Computed values

At the phonons alone in r²SCAN, at 300 K level, Hf2GaSi (P21/m) shows an electronic mean free path ℓ at T = 300 K calculated with r²SCAN of 9.2 nm.